Relaxed structures from a DFT study of N on O's site near the interface of monoclinic HfO2(001) on amorphous SiO2

They can include metastable forms and reference structures, such as a clean host or a free molecule. Learned potentials proposed many of the starting structures, and made any amorphous part.

A periodic cell (Hf50NO177Si39, net moment 1 μB), relaxed in r2SCAN:
267
Lattice="11.4649 0 0 0.1224 11.5557 0 0 0 26.6217" pbc="T T T"
O 0.548 4.059 0.042
O 10.495 1.806 0.076
O 2.874 8.642 0.079
O 7.931 8.822 0.104
O 3.425 11.329 0.071
O 1.169 6.728 0.196
O 6.163 4.173 0.294
N 2.783 2.291 0.508
O 9.662 5.286 0.525
O 0.582 9.306 0.508
O 7.456 0.214 0.628
O 5.45 7.022 0.74
Hf 5.677 11.406 0.681
Hf 3.543 6.779 0.945
Hf 9.987 9.014 0.967
Hf 0.737 2.241 1.23
Hf 7.768 4.489 1.24
Hf 9.121 0.777 1.394
Hf 4.737 3.191 1.366
Hf 2.397 10.096 1.544
Hf 0.133 5.586 1.584
Hf 6.818 7.984 1.674
O 1.183 0.319 1.759
O 8.311 2.676 1.791
O 3.624 4.903 1.752
O 5.853 9.725 1.888
O 10.63 7.353 1.996
O 5.477 1.446 2.351
O 10.133 10.685 2.388
O 0.897 3.775 2.55
O 7.753 6.171 2.453
O 3.285 8.355 2.558
O 8.613 8.671 2.717
O 10.793 1.739 2.753
O 6.322 4.026 2.824
O 1.681 6.272 2.814
O 3.856 10.971 2.759
O 3.564 2.86 3.236
O 10.322 5.118 3.231
O 8.143 0.555 3.28
O 1.247 9.739 3.266
O 5.883 7.575 3.492
Hf 0.211 0.003 3.654
Hf 7.146 2.292 3.683
Hf 2.626 4.616 3.693
Hf 9.492 6.973 3.707
Hf 4.836 9.351 3.739
Hf 3.976 1.054 4.021
Hf 1.774 7.931 4.125
Hf 8.667 10.3 4.092
Hf 10.858 3.356 4.16
Hf 6.321 5.686 4.171
O 1.937 0.791 4.397
O 8.854 3.038 4.503
O 4.324 5.388 4.475
O 6.655 10.026 4.452
O 11.229 7.557 4.557
O 5.869 1.312 5.027
O 10.549 10.551 5.039
O 1.314 3.635 5.1
O 8.223 5.927 5.113
O 3.65 8.246 5.153
O 11.153 1.468 5.339
O 4.372 10.724 5.338
O 6.6 3.779 5.388
O 2.065 6.078 5.412
O 8.95 8.385 5.371
O 3.598 2.037 5.903
O 1.364 8.97 5.915
O 8.28 11.296 5.925
O 10.499 4.38 5.963
O 5.959 6.587 6.055
Hf 1.594 1.734 6.284
Hf 8.478 4.052 6.349
Hf 10.853 8.614 6.34
Hf 6.28 10.956 6.292
Hf 3.929 6.352 6.376
Hf 9.906 0.413 6.707
Hf 5.319 2.744 6.714
Hf 3.11 9.649 6.739
Hf 0.779 5.059 6.786
Hf 7.703 7.342 6.788
O 2.138 11.44 7.033
O 8.971 2.232 7.128
O 4.366 4.527 7.136
O 6.716 9.119 7.096
O 11.319 6.852 7.231
O 10.883 10.271 7.639
O 6.213 1.043 7.653
O 1.656 3.347 7.71
O 8.579 5.647 7.77
O 4.007 7.951 7.764
O 0.102 1.285 7.948
O 4.782 10.515 7.927
O 7.018 3.622 7.996
O 2.447 5.913 8.041
O 9.354 8.188 8.031
O 8.829 0.077 8.519
O 4.282 2.426 8.542
O 2.009 9.293 8.504
O 11.159 4.703 8.624
O 6.67 7.029 8.685
Hf 7.913 1.868 8.904
Hf 5.669 8.802 8.94
Hf 1.09 11.108 8.874
Hf 3.325 4.203 8.976
Hf 10.234 6.51 9.069
Hf 4.707 0.591 9.283
Hf 0.164 2.888 9.371
Hf 7.104 5.2 9.438
Hf 9.384 9.826 9.354
Hf 2.497 7.55 9.453
O 2.709 0.244 9.664
O 7.395 9.529 9.722
O 9.639 2.433 9.867
O 5.097 4.885 9.86
O 0.532 7.097 9.918
O 6.595 0.831 10.25
O 11.264 10.12 10.2
O 2.028 3.166 10.302
O 8.968 5.375 10.405
O 4.433 7.726 10.391
O 0.463 0.984 10.543
O 7.335 3.286 10.537
O 5.138 10.224 10.51
O 2.832 5.594 10.638
O 9.692 7.912 10.727
O 4.321 1.607 11.072
O 2.114 8.836 11.106
O 8.971 10.948 11.135
O 11.257 3.859 11.261
Hf 2.316 1.199 11.528
O 6.717 6.105 11.523
Hf 9.218 3.617 11.593
Hf 4.711 5.911 11.633
Hf 7.063 10.449 11.601
Hf 0.118 8.244 11.709
Hf 6.134 2.184 11.794
Hf 10.755 11.527 11.829
Hf 3.858 9.457 11.9
Hf 1.559 4.581 12.034
Hf 8.418 7.018 12.375
O 7.531 8.748 12.37
O 3.031 11.135 12.355
O 5.009 3.841 12.491
O 1.468 6.872 12.571
O 11.006 9.827 12.709
O 9.643 1.647 12.795
O 2.54 2.877 12.846
O 7.214 0.657 12.878
O 4.011 7.707 13.008
O 0.702 0.653 13.141
O 7.61 3.063 13.051
O 9.36 4.924 13.096
O 5.464 10.492 13.086
O 10.49 7.062 13.17
O 3.291 5.385 13.277
Si 3.997 3.084 13.545
O 4.778 1.578 13.611
Si 8.254 1.694 13.647
Si 2.718 6.878 13.594
O 0.486 4.773 13.662
Si 10.595 5.575 13.941
Si 5.034 0.028 14.243
O 1.601 9.818 14.263
O 8.084 6.921 14.357
Si 0.839 11.288 14.461
O 10.792 11.035 15.046
O 3.877 3.501 15.057
O 2.294 7.396 15.073
O 3.934 11.002 15.086
O 8.208 1.664 15.271
O 6.143 0.23 15.39
O 10.413 5.386 15.542
Si 1.595 8.79 15.533
O 8.942 9.132 15.529
O 1.535 0.412 15.707
Si 8.23 7.671 15.759
O 11.505 8.637 15.927
Si 10.339 9.782 15.985
Si 6.893 1.375 16.231
Si 2.904 11.109 16.31
O 6 2.73 16.419
O 6.769 7.84 16.407
Si 4.607 3.576 16.482
O 2.42 9.592 16.691
O 4.788 5.154 16.763
O 9.052 6.928 16.976
Si 10.267 5.87 17.075
O 3.539 2.968 17.52
O 10.228 10.332 17.485
O 3.428 0.313 17.569
O 0.172 6.579 17.567
O 4.574 7.708 17.646
O 7.21 0.779 17.7
Si 6.085 8.314 17.775
O 6.326 9.902 17.846
Si 4.213 6.144 17.916
O 2.634 5.976 18.108
O 10.02 4.706 18.222
Si 3.087 1.685 18.374
O 1.509 1.697 18.692
Si 7.036 11.074 18.707
Si 1.224 6.368 18.767
Si 10.068 10.579 19.058
O 4.99 5.66 19.249
O 6.652 7.705 19.184
O 10.745 0.368 19.447
O 8.471 10.677 19.367
O 1.372 7.719 19.624
O 3.986 1.728 19.699
Si 10.722 4.388 19.683
O 0.671 5.182 19.717
Si 0.388 1.467 19.844
O 10.763 9.368 19.889
O 5.945 11.366 19.861
O 11.022 2.836 19.974
Si 6.15 6.437 20.054
O 7.4 5.467 20.318
O 1.823 10.139 20.442
Si 0.744 8.918 20.479
Si 4.83 0.776 20.685
O 9.813 4.871 20.936
O 1.188 1.011 21.203
O 5.861 1.694 21.51
O 5.47 6.813 21.489
Si 8.341 5.016 21.553
Si 2.201 11.244 21.582
O 3.808 11.544 21.558
O 5.23 4.178 21.952
O 0.559 8.479 22.033
O 7.762 3.59 22.131
Si 6.262 2.993 22.357
Si 5.039 5.673 22.557
O 8.3 6.182 22.703
O 1.717 10.606 23.016
O 3.549 5.784 23.108
Si 0.742 9.33 23.396
O 6.074 2.491 23.892
O 6.006 5.778 23.853
O 10.766 9.809 23.927
Si 7.386 6.574 24.003
O 10.061 0.692 24.306
O 1.71 4.635 24.35
O 7.077 8.131 24.268
O 11.208 2.97 24.404
O 3.571 1.383 24.537
O 8.256 10.371 24.481
Si 3.219 5.138 24.566
O 1.325 8.401 24.585
O 10.72 5.491 24.754
Si 9.78 10.745 24.781
Si 4.83 2.396 24.899
O 4.123 3.844 24.974
Si 0.328 4.333 25.052
Si 11.067 1.577 25.164
O 8.146 6.002 25.321
Si 7.249 9.387 25.295
O 1.102 0.983 25.525
O 3.44 6.197 25.706
O 5.923 10.182 25.719
Si 9.693 6.203 25.774
Si 2.716 1.05 25.879
O 10.138 7.716 25.994
Si 1.372 8.213 26.184
O 5.285 1.803 26.351
O 9.963 10.746 26.398

A periodic cell (Hf50NO177Si39, charge +1), relaxed in r2SCAN:
267
Lattice="11.4649 0 0 0.1224 11.5557 0 0 0 26.6217" pbc="T T T"
O 10.627 1.712 0.051
O 0.509 4.056 0.073
O 2.915 8.586 0.075
O 7.959 8.818 0.133
O 1.233 6.674 0.222
O 3.523 11.227 0.194
O 7.397 0.337 0.529
N 2.811 2.286 0.54
O 0.59 9.236 0.474
O 9.585 5.178 0.597
Hf 5.677 11.246 0.663
O 5.583 6.747 0.771
Hf 3.616 6.749 0.916
Hf 10 8.959 0.963
Hf 7.621 4.48 1.09
Hf 0.826 2.228 1.243
Hf 9.126 0.763 1.324
Hf 4.382 3.114 1.545
Hf 0.127 5.546 1.608
Hf 2.385 10.03 1.569
O 8.284 2.749 1.663
Hf 6.856 7.906 1.685
O 1.172 0.249 1.762
O 3.535 4.937 1.835
O 5.829 9.634 1.849
O 10.62 7.311 1.997
O 5.354 1.391 2.231
O 7.766 6.071 2.414
O 10.08 10.658 2.361
O 0.906 3.737 2.586
O 3.281 8.271 2.559
O 10.766 1.707 2.725
O 6.241 4.024 2.653
O 8.598 8.614 2.719
O 3.823 10.866 2.837
O 1.576 6.244 2.904
O 8.089 0.557 3.187
O 10.347 5.098 3.273
O 1.209 9.688 3.265
O 3.515 2.851 3.36
O 5.898 7.533 3.471
Hf 7.107 2.292 3.601
Hf 0.305 11.533 3.638
Hf 9.491 6.929 3.726
Hf 2.54 4.655 3.802
Hf 4.819 9.286 3.771
Hf 3.933 0.964 4.063
Hf 8.64 10.294 4.068
Hf 10.823 3.311 4.16
Hf 6.295 5.637 4.158
Hf 1.739 7.915 4.154
O 1.903 0.756 4.407
O 8.8 3.014 4.446
O 6.631 10.008 4.424
O 4.299 5.382 4.481
O 11.201 7.542 4.579
O 5.849 1.306 4.954
O 10.518 10.53 5.019
O 1.275 3.613 5.141
O 8.195 5.9 5.093
O 3.632 8.228 5.167
O 11.125 1.443 5.332
O 6.555 3.764 5.31
O 8.924 8.37 5.37
O 4.368 10.702 5.362
O 2.049 6.054 5.45
O 3.576 1.962 5.935
O 1.342 8.949 5.935
O 8.258 11.297 5.878
O 10.459 4.335 5.97
O 5.945 6.567 6.035
Hf 1.558 1.71 6.311
Hf 8.441 4.035 6.33
Hf 6.272 10.936 6.297
Hf 3.922 6.337 6.405
Hf 10.82 8.601 6.358
Hf 9.878 0.396 6.707
Hf 5.291 2.727 6.701
Hf 0.735 5.032 6.824
Hf 7.682 7.328 6.787
Hf 3.086 9.631 6.77
O 2.111 11.417 7.044
O 8.934 2.212 7.101
O 4.343 4.504 7.129
O 6.7 9.112 7.092
O 11.293 6.836 7.239
O 6.19 1.03 7.623
O 10.86 10.261 7.641
O 1.636 3.321 7.731
O 8.553 5.629 7.748
O 3.992 7.935 7.776
O 0.075 1.27 7.95
O 4.766 10.5 7.943
O 6.987 3.612 7.96
O 9.332 8.177 8.039
O 2.433 5.892 8.062
O 8.792 0.061 8.504
O 4.282 2.423 8.542
O 1.993 9.281 8.524
O 11.14 4.692 8.635
O 6.652 7.024 8.675
Hf 7.893 1.863 8.895
Hf 1.071 11.098 8.894
Hf 3.313 4.192 8.999
Hf 5.655 8.798 8.961
Hf 10.214 6.506 9.089
Hf 4.684 0.586 9.292
Hf 0.15 2.874 9.392
Hf 7.085 5.193 9.429
Hf 9.365 9.819 9.372
Hf 2.484 7.536 9.481
O 2.689 0.252 9.669
O 7.379 9.525 9.734
O 9.617 2.431 9.85
O 5.081 4.888 9.862
O 0.515 7.082 9.938
O 6.578 0.835 10.243
O 11.248 10.114 10.212
O 2.018 3.167 10.32
O 8.953 5.359 10.377
O 4.426 7.727 10.397
O 7.313 3.287 10.519
O 5.126 10.228 10.527
O 0.446 0.981 10.555
O 2.823 5.596 10.663
O 9.674 7.908 10.74
O 4.307 1.612 11.077
O 2.107 8.825 11.126
O 8.965 10.948 11.144
O 11.243 3.851 11.267
Hf 2.303 1.21 11.549
O 6.712 6.109 11.521
Hf 9.202 3.622 11.584
Hf 7.049 10.463 11.616
Hf 4.705 5.913 11.653
Hf 0.104 8.237 11.733
Hf 6.118 2.194 11.797
Hf 3.852 9.463 11.92
Hf 10.751 11.523 11.857
Hf 1.548 4.583 12.06
Hf 8.388 7.033 12.413
O 7.504 8.763 12.386
O 3.023 11.141 12.354
O 5.003 3.859 12.503
O 1.455 6.878 12.613
O 11.014 9.824 12.731
O 9.64 1.653 12.788
O 7.208 0.671 12.879
O 2.542 2.889 12.87
O 7.607 3.072 13.035
O 4.017 7.695 13.006
O 9.33 4.947 13.077
O 5.454 10.518 13.109
O 0.713 0.677 13.153
O 10.465 7.072 13.191
O 3.277 5.387 13.305
O 4.788 1.608 13.623
Si 8.254 1.71 13.645
Si 3.997 3.111 13.576
Si 2.72 6.888 13.62
O 0.451 4.769 13.666
Si 10.563 5.577 13.944
Si 5.056 0.063 14.27
O 1.639 9.87 14.291
O 8.043 6.945 14.39
Si 0.878 11.338 14.494
O 3.884 3.523 15.094
O 2.336 7.446 15.094
O 3.958 11.069 15.133
O 10.831 11.075 15.068
O 8.23 1.698 15.267
O 6.175 0.27 15.406
O 10.362 5.372 15.537
O 9.015 9.143 15.472
Si 1.645 8.844 15.564
O 1.565 0.473 15.74
Si 8.253 7.725 15.773
O 0.095 8.682 15.968
Si 10.379 9.809 15.99
Si 6.921 1.425 16.242
O 6.037 2.787 16.407
Si 2.934 11.179 16.363
Si 4.645 3.628 16.506
O 6.828 8.029 16.45
O 2.46 9.653 16.726
O 4.838 5.209 16.773
O 9.067 6.958 16.982
Si 10.266 5.875 17.068
O 0.206 6.549 17.513
O 10.199 10.337 17.49
O 3.451 0.381 17.63
O 3.617 3.027 17.589
O 4.614 7.786 17.634
O 7.23 0.865 17.726
Si 6.093 8.457 17.803
Si 4.271 6.22 17.915
O 6.243 10.053 17.945
O 2.692 6.043 18.099
O 10.03 4.72 18.225
Si 3.14 1.756 18.449
Si 1.252 6.373 18.724
O 1.561 1.781 18.759
Si 7.045 11.195 18.772
Si 10.075 10.616 19.06
O 6.671 7.86 19.21
O 5.057 5.773 19.259
O 10.791 0.394 19.406
O 8.485 10.75 19.389
O 1.329 7.723 19.593
Si 10.768 4.407 19.669
O 0.739 5.157 19.659
O 4.022 1.805 19.795
Si 0.407 1.495 19.865
O 10.749 9.405 19.91
O 5.931 0.013 19.995
O 11.02 2.854 20.01
Si 6.202 6.576 20.062
O 7.492 5.661 20.317
O 1.822 10.12 20.45
Si 0.726 8.914 20.472
Si 4.826 0.853 20.818
O 9.896 4.966 20.921
O 1.172 0.993 21.231
Si 8.403 5.039 21.489
O 5.518 6.937 21.506
Si 2.185 11.221 21.593
O 3.789 11.538 21.585
O 7.826 3.544 21.831
O 5.705 1.741 21.855
O 5.333 4.311 21.927
O 0.552 8.444 22.024
Si 6.35 3.121 22.354
Si 5.038 5.785 22.53
O 8.306 6.02 22.806
O 3.522 5.874 23.033
O 1.704 10.563 23.025
Si 0.758 9.266 23.399
O 5.921 5.88 23.9
O 6.515 3.026 23.988
O 10.784 9.7 23.989
Si 7.388 6.493 24.056
O 10.203 0.62 24.293
O 7.255 8.07 24.293
O 11.423 2.869 24.408
O 1.652 4.798 24.368
Si 3.196 5.183 24.471
O 8.287 10.382 24.486
O 1.365 8.319 24.574
O 4.08 3.811 24.658
O 3.87 1.165 24.79
O 10.584 5.315 24.784
Si 9.826 10.71 24.782
Si 0.33 4.292 25.078
Si 11.24 1.473 25.155
Si 5.427 3.115 25.151
Si 7.322 9.35 25.29
O 8.031 5.839 25.438
O 1.266 0.836 25.488
O 5.053 1.511 25.627
O 3.55 6.109 25.701
O 5.947 10.059 25.697
Si 9.624 6.066 25.834
O 10.077 7.576 26.025
Si 2.799 1 26.077
Si 1.415 8.147 26.176
O 9.95 10.72 26.411
O 5.968 3.678 26.594

A periodic cell (Hf50NO177Si39, charge +1), relaxed in r2SCAN:
267
Lattice="11.4649 0 0 0.1224 11.5557 0 0 0 26.6217" pbc="T T T"
O 0.581 4.052 0.034
O 10.501 1.807 0.078
O 2.876 8.665 0.082
O 7.922 8.811 0.107
O 3.395 11.377 0.076
O 1.181 6.748 0.208
O 6.185 4.161 0.284
N 2.778 2.246 0.494
O 9.684 5.276 0.518
O 0.578 9.316 0.516
O 7.457 0.207 0.637
Hf 5.689 11.401 0.695
O 5.422 7.002 0.772
Hf 3.51 6.771 0.958
Hf 9.979 9.014 0.969
Hf 0.725 2.24 1.239
Hf 7.786 4.484 1.234
Hf 9.126 0.771 1.398
Hf 4.764 3.187 1.358
Hf 0.133 5.594 1.588
Hf 2.385 10.086 1.566
O 3.607 4.869 1.722
Hf 6.812 7.97 1.673
O 1.182 0.325 1.762
O 8.318 2.672 1.792
O 5.854 9.714 1.891
O 10.635 7.355 2.001
O 5.485 1.441 2.352
O 7.757 6.162 2.449
O 10.14 10.684 2.393
O 0.893 3.776 2.548
O 3.277 8.355 2.563
O 8.609 8.668 2.716
O 3.861 10.971 2.744
O 10.791 1.739 2.753
O 6.314 4.017 2.812
O 1.702 6.267 2.804
O 3.554 2.845 3.216
O 10.327 5.121 3.231
O 8.146 0.552 3.283
O 1.245 9.742 3.277
O 5.891 7.573 3.502
Hf 0.202 0.006 3.67
Hf 7.148 2.288 3.684
Hf 2.62 4.603 3.696
Hf 9.491 6.974 3.712
Hf 4.84 9.345 3.741
Hf 3.977 1.045 4.023
Hf 1.774 7.924 4.138
Hf 8.664 10.295 4.098
Hf 10.853 3.358 4.165
Hf 6.324 5.678 4.17
O 1.938 0.785 4.395
O 8.853 3.039 4.502
O 4.322 5.382 4.457
O 6.653 10.028 4.452
O 11.23 7.553 4.56
O 5.869 1.309 5.027
O 10.549 10.549 5.046
O 1.315 3.632 5.097
O 8.224 5.925 5.113
O 3.652 8.242 5.155
O 11.153 1.465 5.338
O 4.369 10.722 5.333
O 6.6 3.777 5.381
O 2.064 6.074 5.407
O 8.95 8.383 5.37
O 3.597 2.04 5.894
O 1.365 8.964 5.923
O 8.28 11.289 5.929
O 10.499 4.377 5.965
O 5.958 6.574 6.053
Hf 1.594 1.732 6.286
Hf 10.85 8.612 6.345
Hf 6.279 10.954 6.295
Hf 8.475 4.051 6.352
Hf 3.93 6.35 6.375
Hf 9.903 0.412 6.714
Hf 5.321 2.741 6.713
Hf 3.112 9.648 6.744
Hf 0.777 5.058 6.79
Hf 7.701 7.338 6.79
O 2.137 11.438 7.031
O 8.968 2.231 7.127
O 4.361 4.522 7.128
O 6.71 9.112 7.092
O 11.319 6.85 7.233
O 10.883 10.268 7.644
O 6.213 1.039 7.653
O 1.655 3.344 7.708
O 8.578 5.644 7.772
O 4.006 7.945 7.764
O 0.101 1.284 7.947
O 4.78 10.512 7.926
O 7.014 3.62 7.993
O 2.447 5.91 8.039
O 9.352 8.186 8.028
O 8.832 0.078 8.522
O 4.281 2.423 8.537
O 2.015 9.294 8.516
O 11.16 4.703 8.627
O 6.67 7.028 8.686
Hf 7.912 1.868 8.906
Hf 5.668 8.799 8.942
Hf 1.087 11.109 8.876
Hf 3.326 4.199 8.973
Hf 10.232 6.509 9.072
Hf 4.705 0.589 9.284
Hf 0.161 2.885 9.373
Hf 7.102 5.198 9.441
Hf 9.385 9.823 9.357
Hf 2.496 7.541 9.452
O 2.706 0.249 9.659
O 7.394 9.534 9.716
O 9.637 2.437 9.867
O 5.094 4.884 9.858
O 0.529 7.1 9.92
O 11.27 10.115 10.206
O 6.593 0.83 10.252
O 2.03 3.162 10.3
O 8.969 5.379 10.41
O 4.429 7.726 10.395
O 0.46 0.984 10.54
O 7.334 3.286 10.536
O 5.139 10.222 10.509
O 2.829 5.592 10.637
O 9.685 7.919 10.723
O 4.319 1.604 11.072
O 2.115 8.823 11.123
O 8.973 10.947 11.134
O 11.26 3.85 11.269
Hf 2.314 1.2 11.526
O 6.715 6.099 11.521
Hf 9.218 3.617 11.598
Hf 4.711 5.902 11.639
Hf 7.062 10.46 11.596
Hf 0.107 8.256 11.71
Hf 6.134 2.186 11.799
Hf 10.753 11.535 11.835
Hf 3.877 9.444 11.907
Hf 1.568 4.573 12.025
O 3.037 11.123 12.338
Hf 8.415 7.016 12.368
O 7.515 8.743 12.352
O 5.005 3.84 12.493
O 1.471 6.892 12.572
O 10.995 9.833 12.713
O 9.645 1.65 12.797
O 2.539 2.875 12.845
O 7.216 0.661 12.877
O 7.614 3.065 13.049
O 4.023 7.693 13.012
O 0.717 0.648 13.132
O 9.366 4.93 13.098
O 5.464 10.495 13.084
O 10.488 7.072 13.162
O 3.281 5.382 13.273
O 4.776 1.575 13.61
Si 3.996 3.08 13.552
Si 2.724 6.876 13.605
Si 8.255 1.697 13.652
O 0.499 4.814 13.654
Si 10.595 5.593 13.943
Si 5.039 0.028 14.251
O 8.084 6.934 14.348
O 1.605 9.818 14.258
Si 0.848 11.291 14.463
O 10.799 11.044 15.042
O 3.876 3.503 15.06
O 2.295 7.398 15.076
O 3.938 10.995 15.086
O 8.21 1.668 15.273
O 6.151 0.233 15.389
O 10.42 5.397 15.54
Si 1.595 8.794 15.535
O 8.944 9.142 15.516
O 1.547 0.419 15.701
Si 8.231 7.685 15.757
O 11.502 8.642 15.918
Si 10.34 9.79 15.981
Si 6.896 1.379 16.237
Si 2.91 11.113 16.314
O 6.001 2.734 16.414
O 6.769 7.85 16.4
Si 4.609 3.581 16.487
O 2.417 9.598 16.692
O 4.79 5.159 16.763
O 9.053 6.936 16.966
Si 10.27 5.879 17.077
O 3.543 2.972 17.525
O 10.226 10.336 17.48
O 3.437 0.318 17.567
O 0.172 6.592 17.57
O 4.575 7.714 17.64
O 7.209 0.785 17.705
Si 6.085 8.322 17.772
O 6.327 9.908 17.842
Si 4.213 6.151 17.915
O 2.634 5.984 18.101
O 10.02 4.713 18.218
Si 3.093 1.688 18.378
O 1.515 1.695 18.692
Si 7.037 11.077 18.709
Si 1.226 6.372 18.768
Si 10.069 10.58 19.055
O 6.653 7.712 19.181
O 4.986 5.671 19.252
O 10.749 0.367 19.444
O 8.473 10.678 19.366
O 1.375 7.717 19.634
O 3.992 1.73 19.703
Si 10.725 4.39 19.677
O 0.675 5.181 19.711
Si 0.389 1.469 19.84
O 10.764 9.366 19.881
O 5.947 11.365 19.865
O 11.021 2.837 19.967
Si 6.152 6.444 20.052
O 7.402 5.474 20.317
O 1.821 10.141 20.444
Si 0.742 8.92 20.478
Si 4.831 0.773 20.688
O 9.818 4.874 20.932
O 1.187 1.016 21.203
O 5.861 1.684 21.526
Si 8.346 5.018 21.546
O 5.478 6.815 21.495
Si 2.199 11.249 21.579
O 3.807 11.544 21.561
O 5.23 4.175 21.942
O 0.548 8.49 22.036
O 7.766 3.592 22.125
Si 6.267 2.995 22.348
Si 5.049 5.667 22.553
O 8.307 6.179 22.706
O 1.715 10.617 23.02
O 3.563 5.771 23.119
Si 0.737 9.344 23.393
O 6.075 2.519 23.896
O 6.014 5.756 23.855
O 10.764 9.825 23.938
Si 7.388 6.562 24.001
O 10.019 0.703 24.314
O 1.724 4.611 24.34
O 7.061 8.116 24.278
O 11.185 2.981 24.402
O 3.578 1.391 24.509
O 8.242 10.36 24.489
Si 3.223 5.136 24.573
O 1.323 8.416 24.587
O 10.747 5.508 24.758
Si 9.763 10.747 24.784
Si 4.84 2.397 24.901
O 4.11 3.836 25.035
Si 0.338 4.332 25.04
Si 11.041 1.584 25.152
O 8.158 5.997 25.323
Si 7.235 9.375 25.297
O 1.084 0.977 25.474
O 3.43 6.202 25.712
O 5.912 10.176 25.732
Si 2.685 1.056 25.814
Si 9.704 6.205 25.77
O 10.143 7.718 26.002
Si 1.37 8.232 26.182
O 5.284 1.791 26.35
O 9.952 10.749 26.404
